Computed values

Hf5N4 (R-3m, rhombohedral), zirconium dopant on a hafnium site (Zr_{Hf}) (site 1 of 3), 1 in every 20 substituted; r²SCAN; lattice constant a 3.190 Å; lattice constant c 39.46 Å; mean distance from the doped site to its 6 nearest neighbours 2.298 Å; change in volume per atom 0.186 %
Mo2AsP (P-6m2); r²SCAN; lattice constant a 3.283 Å; lattice constant c 6.533 Å
Cu2NiGeS4 (Fmm2, orthorhombic); GGA-PBEsol; lattice constant a 7.297 Å; lattice constant b 7.309 Å; lattice constant c 10.33 Å; density 4.660 g/cm³; mean distance to the nearest neighbour 2.208 Å; mean distance from Ni to its 4 nearest neighbours 2.179 Å
TiTaNbCo9 (P4mm, tetragonal); GGA-PBEsol; lattice constant a 3.571 Å; lattice constant c 10.69 Å
SrZn2 (P6_3/mmc, hexagonal), magnesium dopant on a zinc site (Mg_{Zn}) (6-fold site), 1 in every 24 substituted; r²SCAN; lattice constant a 5.896 Å; lattice constant c 9.002 Å; mean distance from the doped site to its 6 nearest neighbours 2.806 Å; change in volume per atom 1.565 %
gamma′-TaCo3, hafnium dopant on a tantalum site (Hf_{Ta}), 1 in every 8 substituted; r²SCAN; lattice constant a 3.608 Å; mean distance from the doped site to its 12 nearest neighbours 2.582 Å; change in volume per atom 0.647 %
Sc2IrPd3Si4 (C222, orthorhombic); r²SCAN; lattice constant a 5.517 Å; lattice constant b 5.521 Å; lattice constant c 10.46 Å
Ta4AlC3 MAX phase, silver dopant on an aluminum site (Ag_{Al}), dopant: Ag, 25%; r²SCAN; lattice constant a 3.123 Å; lattice constant c 24.32 Å; mean distance from the doped site to its 12 nearest neighbours 3.058 Å; change in volume per atom 0.486 %
Fe8N, (101) film, film thickness ~8 Å; GGA-PBEsol; lattice constant a 5.571 Å; lattice constant b 8.292 Å; mean distance to the nearest neighbour 1.992 Å; height between the outermost atoms 6.715 Å
Ca5Ir3O12 (P-62m, hexagonal), selenium dopant on an oxygen site (Se_{O}) (4-fold site), 1 in every 24 substituted; r²SCAN; lattice constant a 9.462 Å; lattice constant c 3.212 Å; mean distance from the doped site to its 2 nearest neighbours 2.411 Å; change in volume per atom 3.090 %
HfMnPd6 (P4/mmm, tetragonal), platinum dopant on a palladium site (Pt_{Pd}) (next to 4 Hf and 8 Pd), 1 in every 24 substituted; r²SCAN; lattice constant a 3.953 Å; lattice constant c 7.873 Å; mean distance from the doped site to its 12 nearest neighbours 2.799 Å; change in volume per atom 0.068 %
Sr3Mg3Ga8 (C2/m); r²SCAN; lattice constant a 14.52 Å; lattice constant b 10.02 Å; lattice constant c 4.473 Å
CaPd2GaGe (P4/nmm, tetragonal); r²SCAN; lattice constant a 4.177 Å; lattice constant c 10.69 Å; density 7.036 g/cm³; mean distance to the nearest neighbour 2.643 Å; shortest distance between two atoms 2.476 Å
Bi2Te3-type indium sesquitelluride (R-3m, rhombohedral), tantalum dopant on an indium site (Ta_{In}), dopant: Ta, 7.14%; r2SCAN+rVV10; lattice constant a 4.249 Å; lattice constant c 30.08 Å; mean distance from the doped site to its 6 nearest neighbours 2.825 Å; change in volume per atom 1.753 %
CrTi3C2N2 (P4mm, tetragonal), boron dopant on a carbon site (B_{C}) (next to 1 Cr and 5 Ti), 1 in every 8 substituted; GGA-PBEsol; lattice constant a 2.993 Å; lattice constant c 8.413 Å; mean distance from the doped site to its 6 nearest neighbours 2.134 Å; change in volume per atom 0.630 %
scheelite-type ScVO4 (I41/a); HSE; lattice constant a 4.837 Å; lattice constant c 10.65 Å; density 4.264 g/cm³; mean distance to the nearest neighbour 1.792 Å; shortest distance between two atoms 1.713 Å; vs experiment: ScVO4 (I41/amd): density = 3600 kg/m³, or 3.6 g/cm³